## Si0.5Ge0.5(100)-(2×1) slab whose dimer atoms each carry one H, reaction Si-H* + InMe3 → Si-InMe2* + CH4 (ligand exchange on a hydrogen-ended surface), 1.22 nm² simulation cell
r²SCAN+rVV10 results
remark: one random arrangement of the alloy
length of the new In-Si bond in the product: 2.61 Å